| Formula | Case | Method | Remark | Result |
|---|---|---|---|---|
| bare Ru(0001) | bis(2,4-dimethylpentadienyl)ruthenium adsorbed on a full inhibitor layer of (dimethylamino)trimethylsilane (bound by SiMe3(NMe2) → SiC5H14N* + ½ H2; 1.9 per nm²), 1.57 nm² cell | r2SCAN+rVV10 | - | d$_{min}$(H_molecule–H_inhibitor) 2.12 Å; z(Ru, precursor) − z(top heavy atom, undisturbed layer) 2.3 Å; sum of the Bader net atomic charges over the adsorbed molecule 0.01 e |
| SiI$_2$CH$_2$CHCH$_2$ on the Ni/Si-terminated (111) surface of NiSi | - | r2SCAN+rVV10//rev-vdW-DF2 | the same calculation in rev-vdW-DF2 missed its lab check | E$_f$ (vs. CH$_4$(g), SiH$_4$(g), HI(g), H$_2$(g)) -1.23 eV |
| InSb | Ge$_\text{In}$ defect, μ$_i$ = μ$_i$(pure element) for every species | r2SCAN+rVV10 with HSE06 band edges | an unsure finite-size correction; not checked against measurements | defect formation energy at mid-gap 0.83 eV; thermodynamically stable charge state at E$_F$ = E$_{VBM}$ + E$_g$/2 1 e |
| monoclinic P21/c ZrO$_2$ with Ce replacing 12.5% of the cations, the Ce filling neighbouring cation planes one after another, normal to the polar phase's c axis | σ = 0, Zr$_{28}$Ce$_4$O$_{64}$ supercell | r2SCAN+rVV10 | - | theoretical density 5.971 g cm⁻³; effective polar phonon frequency 332 cm⁻¹ |
| bare Rh(111) slab | O atom (in O2; bonded to O, and to 2 Rh of the surface) of reacted O3 (split into O (on Rh) and O2 (on Rh)), θ = 1.01 nm⁻² | r2SCAN ΔSCF on r2SCAN+rVV10 geometries | not checked against measurements; other products may be lower | shift in the oxygen 1s binding energy with respect to oxygen bonded to oxygen in gaseous O$_3$, once the adsorbate-free surface's work function is added -5.32 eV; initial-state contribution to the O 1s core-level shift relative to O bonded to O in gas-phase O$_3$ (work function of the adsorbate-free surface added) -0.09 eV; final-state term of the O 1s CLS (ref. O bound to O in gas-phase O$_3$, adsorbate-free surface WF added) -5.23 eV |
| gas-phase dissociative ionization e⁻ + ZrCl4(NHMe2) → ZrCl4 + HNMe2⁺ + 2 e⁻ | - | PBE0-D3(BJ)//ωB97X-D3(BJ) | not checked against measurements | thermochemical onset at 0 K 9.10 eV |
| CoSi$_2$(111) without adsorbates, its outer trilayer consisting of one Co plane between two Si planes | surface Co atom (bonded to 7 Si, and to Cl of the adsorbate; 0.5 Å below the adsorbate-free surface's top heavy atom) beside reacted SiH3Cl (split into SiH3 (on Co and Si) and Cl (on Co and Si)), θ = 0.91 nm⁻² | r2SCAN ΔSCF on r2SCAN+rVV10 geometries | its lab check passed, but had no case like this; other products may be lower | Co 2p3/2 CLS relative to the substrate component -0.31 eV; initial-state contribution to the substrate-referenced cobalt 2p3/2 binding-energy shift -0.13 eV; final-state component of the Co 2p3/2 CLS (referenced to the substrate line) -0.18 eV |
| gas-phase reaction Se(OMe)2 + NH3 → Se(NH2)(OMe) + MeOH | - | transition-state theory on r2SCAN-D4//PBE0-D3(BJ) | not checked against measurements; the barrier from the reactants' complex may be much higher | log10(k$_{obs}$/s⁻¹) under pseudo-first-order conditions, 100 Pa co-reactant, 200 °C -10.2; log10(k$_{obs}$/s⁻¹) under pseudo-first-order conditions, 100 Pa co-reactant, 300 °C -8.0; log10(k$_{obs}$/s⁻¹) under pseudo-first-order conditions, 100 Pa co-reactant, 400 °C -6.4 |
| Ru(C$_5$H$_5$)(CO)$_2$Cl(s) | molecular solid crystallizing in P21/c, primitive cell containing 4 formula units | PBE0-D4//rev-vdW-DF2 | the same calculation in rev-vdW-DF2 missed its lab check on differences between like compounds | static sublimation energy without vibrational contributions 97.0 kJ/mol; Δ$_{sub}$H at 298 K 91.5 kJ/mol; static sublimation energy (D4 dispersion term only) 74.5 kJ/mol |
| isolated system of one neutral hydrogen atom and one neutral tellurium atom | lowest electronic state found, classical scattering, repulsive part of the potential, vs. center-of-mass energy | scalar-relativistic LDA | not checked against measurements | diffusion cross-section Q⁽¹⁾ at E = 100 eV 1.20 Å²; diffusion cross-section Q⁽¹⁾ at E = 300 eV 0.558 Å²; diffusion cross-section Q⁽¹⁾ at E = 1000 eV 0.207 Å²; diffusion cross-section Q⁽¹⁾ at E = 3000 eV 0.0667 Å² |
| reaction Al(EtCp)Cl* → AlCl* + (EtCp)* on Al-terminated RuAl(100) | - | optB88-vdW//rev-vdW-DF2 | this method puts whole depositions too far uphill | reaction energy with each species adsorbed separately 0.15 eV |
| amorphous Si$_{36}$N$_{22}$C$_{28}$H$_{54}$ (SiCN:H, [H] = 39 at.%) | reaction Si-C + H2 → Si-H + H-C of one molecule with one Si-C bond, lowest value found among bonds of this type | r2SCAN on r2SCAN+rVV10 geometries | barely checked against measurements; the glass is a bond-switching model; probably about 0.2 eV too low, to judge by coupled cluster on molecules | TS energy (relative to the isolated molecule and bare glass) 1.84 eV |
| S substituting for Si at the coincidence interface of tetragonal MoSi2(110) with bcc Ta(110) | one impurity atom per 1.06 nm², near-coincidence match of 3:7 surface cells, in-plane rotation 24.7°, misfit accommodated by straining the tantalum 1.4% and -3.1% | PBEsol | the same calculation in r2SCAN missed its lab check; an idealized interface, with no sites tried inside the Ta; the conductor would break within itself first | Δ(2γ_int) per solute atom in the Rice-Wang model, solute on the Ta fracture surface (negative = embrittling) -2.38 eV |
| reaction 3 Ir(C2H4)2Cp(g) + SiHCl3(g) + 5/2 H2(g) → Ir3Si(s) + 3 CpH(g) + 6 C2H4(g) + 3 HCl(g) | - | CCSD(T) with measured sublimation enthalpies and rev-vdW-DF2's formation energy of the solid | - | enthalpy change of the reaction at 298 K 1.50 eV |
| gaseous ZrCl3(acac) | name: (acetylacetonato)trichlorozirconium | ωB97M-V without VV10//ωB97X-D3(BJ) | - | dipole moment μ 7.93 D |
| one Sn atom on free-standing pristine monolayer 1H-WSe2 | - | RPBE on r2SCAN+rVV10 geometries | not checked against measurements; assumes that the spin changes freely | barrier to cross the sheet from its landing position 5.37 eV |